GGA-PBEsol gives TaSiC₂ (Pmm2) an atomic volume of 11.4 Å^3/atom.
r²SCAN gives Sn2GeC2 (Imm2) a computed energy gap of 0.00 eV.
r²SCAN gives VTiHf₂O₈ (Cm) (-2% isotropic strain within the (100) plane) a highest spin moment of any atom of 0.746 Bohr magnetons, a strain energy of 9.011 meV atom⁻¹ and a ⟨σ∥⟩ (tension positive) of -5.583 GPa.
GGA-PBE predicts that ordered Hf₀.₄Zr₀.₂Ti₀.₄N (R3̄m) has a unit cell dimension a of 3.153 Å, a c of 38.25 Å, a density of 9.290 g/cc, an average distance from each atom to its closest neighbor of 2.204 Å, a d_min(N–first shell) of 2.170 Å and a maximum first-shell N–neighbour separation r_max of 2.266 Å.
GGA-PBE predicts that a sheet of SnGeSb4Te8 (remark: doubtful) has an ionization potential (IP) of 5.08 eV.
SevenNet-l3i5 (machine-learned potential) gives cubic Mn3Ga (Fm-3m) (+1% biaxial strain in the (001) plane) (remark: not the ground state) a strain energy of 0.531 meV atom⁻¹ and a ⟨σ∥⟩ (tension positive) of 0.715 GPa.
GGA-PBEsol gives WC (P6₃mc) (-2% isotropic strain within the (0001) plane) a density of states within about 0.2 eV of the Fermi energy of 0.387 states/eV per atom, a strain energy of 8.330 meV atom⁻¹ and a ⟨σ∥⟩ (tension positive) of -5.332 GPa.
MACE-MPA-0 (machine-learned potential) gives NbOsO4 (Cmmm) (+2% uniaxial strain along [100]) (remark: doubtful: it relaxed to a cell whose proportions differ from the given one's by over 8%) a strain energy of 2.536 meV atom⁻¹ and a σ (uniaxial, tension positive) of 3.563 GPa.
PET-OMat-S (machine-learned potential) predicts that orthorhombic Ni₂Ge ([010]–[001] shear strain: +2.25%) has a strain energy of 0.849 meV atom⁻¹ and a τ of 1.008 GPa.
GGA-PBEsol gives HfZr4N5 (I4/m) (-1.5% uniaxial strain along [001]) a density of states within about 0.2 eV of the Fermi energy of 0.310 states/eV per atom, a strain energy of 5.335 meV atom⁻¹ and a σ (uniaxial, tension positive) of -9.661 GPa.
optB88-vdW gives InSc₆N₇ (R3̄m) (under 4 GPa pressure) a computed lowest direct band-gap energy E_dir of 1.202 eV.
DFT-LDA predicts that Ga4P3As (Amm2) has a unit cell dimension a of 3.854 Å, a unit-cell edge length b of 7.708 Å, a c of 10.89 Å, a density of 4.584 g/cc and an average distance from each atom to its closest neighbor of 2.347 Å.
rev-vdW-DF2 gives W₃NbSe₈ (Pm) a density of states within about 0.4 eV of the Fermi energy of 0.360 states/eV per atom.
r²SCAN predicts that fcc Co has a magnetic moment per atom of 1.86 μB per atom. As measured, Co (Fm-3m) has a saturation moment per atom of 1.7 μB (fcc, bulk phase value).
rVV10 predicts that CoNiSn2 (Pmm2) (+2.4% uniaxial strain along [100], other dimensions held) has a density of states within about 0.2 eV of the Fermi energy of 0.631 states/eV per atom, an average electron speed at the Fermi level of 2.799 10⁵ m/s, a spin polarisation in the vicinity of the Fermi level of -53.32 % and a highest spin moment of any atom of 0.477 Bohr magnetons.
GFN1-xTB (tight binding) predicts that zinc-blende Si₀.₅Ge₀.₅ (uniaxial strain ∥ [111]: -2%) has a min. optical phonon freq. at Γ (imag. as negative) of 334.4 cm^-1.
PET-MAD-S 1.6 (machine-learned potential) predicts that tetragonal TiCaO₃ perovskite (-1% isotropic strain within the (001) plane) has a strain energy of 2.302 meV atom⁻¹ and a ⟨σ∥⟩ (tension positive) of -3.363 GPa.
AM05 predicts that Heusler MnCo₂Si ([110]–[001] shear strain: +4.5%) has a density of states within about 0.2 eV of the Fermi energy of 0.322 states/eV per atom, an average electron speed at the Fermi level of 4.860 10⁵ m/s, a spin polarisation in the vicinity of the Fermi level of 86.30 %, a highest spin moment of any atom of 2.959 Bohr magnetons, a strain energy of 11.50 meV atom⁻¹ and a τ of 7.512 GPa. Measurements on unstrained MnCo2Si (L21, Fm-3m) find an ordered moment of 3.6 μB (for Mn).
MS2 gives Al₄Fe₂Be₅ (C2/m) (-3.6% isotropic strain within the (001) plane) a density of states within about 0.4 eV of the Fermi energy of 0.361 states/eV per atom.
GGA-PBE predicts that ordered Ga₀.₅Al₁.₅O₃ (R3) has a unit cell dimension a of 4.871 Å, a c of 13.24 Å, a density of 4.515 g/cc, an average distance from each atom to its closest neighbor of 1.887 Å, a d_min(Ga–first shell) of 1.928 Å and a maximum first-shell Ga–neighbour separation r_max of 2.116 Å.
PBE+D3(BJ) gives ordered GaSe₀.₁₂₅S₀.₈₇₅ (P3m1) (under 2 GPa pressure) an atomic volume of 20.8 Å^3/atom.
GGA-PBEsol gives Mo₃W₂HfN₆ (P3̄m1) (+2.25% isotropic strain within the (112̄0) plane) a unit cell dimension a of 2.897 Å, a c of 17.54 Å, a density of 12.19 g/cc, an average distance from each atom to its closest neighbor of 2.188 Å, a d_min(N–first shell) of 2.170 Å and a maximum first-shell N–neighbour separation r_max of 2.288 Å.
r²SCAN predicts that Y₄Sb₂S₃ (P4̄3m) has a heat of formation of -1.28 eV/atom.
GGA-PBE gives CoRh (P3̄m1) (uniaxial strain ∥ [112̄0]: -0.5%) a mean transverse strain ε_trans of 0.136 %.
GGA-PBEsol predicts that ordered Hf₀.₂₅Ti₀.₇₅Si (Pm) (+1% isotropic strain within the (001) plane) has a maximum first-shell Ti–neighbour separation r_max of 2.808 Å and a strain perpendicular to the (001) plane of -0.846 %.
LDA+SOC gives LaCa₇ (P6̄m2) a density of states within about 0.2 eV of the Fermi energy of 1.608 states/eV per atom.
GGA-PBEsol gives Ni₂CaO₄ (I4₁/a) an atomic volume of 10.6 Å^3/atom.
RPBE predicts that NbFeTe₄ (Pm) has a computed energy gap of 0.00 eV.
GGA-PBE predicts that an isolated sheet of WTaSe₄ (uniaxial strain εyy = +2%, y in-plane and ⊥ shortest lattice vector) has a unit cell dimension a of 3.390 Å, a unit-cell edge length b of 6.021 Å, an average distance from each atom to its closest neighbor of 2.574 Å, a vertical height h between the lowest and highest atoms of 3.361 Å, a d_min(Ta–first shell) of 2.590 Å and a maximum first-shell Ta–neighbour separation r_max of 2.627 Å.
HSE gives ordered SbTeCl₀.₅I₀.₅ (P3m1) a computed lowest direct band-gap energy E_dir of 0.977 eV.
GGA-PBEsol predicts that GaAs (R3̄m) has a Hill shear modulus of 40.57 GPa, a polycrystalline Young's modulus (Hill) of 100.5 GPa, an elastic stiffness c11 of 121.4 GPa, an elastic stiffness c12 of 37.54 GPa, an elastic stiffness c13 of 28.68 GPa and an elastic stiffness c33 of 145.9 GPa. Experimentally, GaAs (F-43m) has a shear modulus of 46.6 GPa. Experimentally, GaAs (zincblende, F-43m) has a Young's modulus of 120 GPa.
r²SCAN predicts that cubic Ti₂C has an atomic volume of 13.3 Å^3/atom.